Calculated properties

- amorphous In-Zn-O with In:Zn = 1:5, O atom (bonded to 1 In and 3 Zn at 2.02 to 2.09 Å), defect-free, quenched sample 5: LAK on r2SCAN geometries (remark: such values missed their lab check; a learned potential made the glass) quadrupole coupling C_Q of ¹⁷O -2.79 MHz
- amorphous In-Ga-O with In:Ga = 1:5, O atom (bonded to 3 Ga; 3.98 Å from the defect) at interstitial H (charge -1; as a hydroxyl; nearest metals Ga at 2.4 Å, Ga at 2.5 Å, In at 2.6 Å, Ga at 3.0 Å and Ga at 3.1 Å): LAK on r2SCAN geometries (remark: such values missed their lab check; a learned potential made the glass; metals trap two of the electrons, and in HSE06 such forms are almost never as stable as charge +1) quadrupole coupling C_Q of ¹⁷O 5.28 MHz